Simulation summary

ZnKP (space group P6₃/mmc, #194) was studied in r2SCAN, where its average electron effective mass equals 0.38 m_e. ScHgI₅ (space group I4̄, #82) was studied in r²SCAN+rVV10, where its average electron effective mass equals 1.32 m_e. wolframite-type VFeO₄ was studied in r²SCAN+U, where its average electron effective mass equals 3.98 m_e. Within r2SCAN, B₂SeS (space group P6₃mc, #186) is found to have an average electron effective mass of 0.47 m_e. Within PBEsol, Zn₃MgNaP₃ (space group R3m, #160) is found to have an average electron effective mass of 0.37 m_e. YNaGe₂N₄ (space group I4̄, #82) was studied in r2SCAN, where its average electron effective mass equals 0.35 m_e. Within r²SCAN+rVV10, NbHgO₃ (space group P3̄, #147) is found to have an average electron effective mass of 1.04 m_e. Mg₅SrSb₄ (space group P3̄m1, #164) was studied in r²SCAN+rVV10, where its average electron effective mass equals 0.33 m_e.